GW (G₀W₀@PBE) gives low quartz (silicon dioxide) a theoretical band gap of 8.7 eV. In experiments on it, the band gap is 8.9 eV (α-quartz).
PBEsol predicts that Cd5S2Se3 (C2/m, #12) (shear strain of +2.25% between the [100] and [010] directions) has a theoretical band gap of 0.0 eV.
HSE06@PBE gives Al2PAs (R3m, #160) (biaxial ε∥ = -0.75%, (0001) plane) a theoretical band gap of 2.0 eV.
GW (G₀W₀@PBE) gives GeSi2 (P3m1, #156) (uniaxial [0001] strain of +1%) a theoretical band gap of 1.0 eV.